Computed values

Calculations on a TlBO3(10-14) slab (space group R-3c) (against: water) with HSE06, with the vacuum from r²SCAN yield an IP_HSE06 of 7.95 eV and an E_vac − EC (HSE06) of 5.62 eV.
With HSE06, with the vacuum from r²SCAN, we obtain for a CaTiN2(001) slab (space group Pmmn) (against: water) an IP_HSE06 of 3.44 eV and an E_vac − EC (HSE06) of 1.60 eV.
Calculations on the (010) surface of K2PdAs2 (space group Cmcm) with HSE06, with the vacuum from r²SCAN yield an IP_HSE06 of 2.45 eV and an E_vac − EC (HSE06) of 0.84 eV.
Calculations on an AlWO4(20-1) slab (space group C2/m) (against: water) with HSE06, with the vacuum from r²SCAN yield an IP_HSE06 of 7.81 eV and an E_vac − EC (HSE06) of 5.46 eV.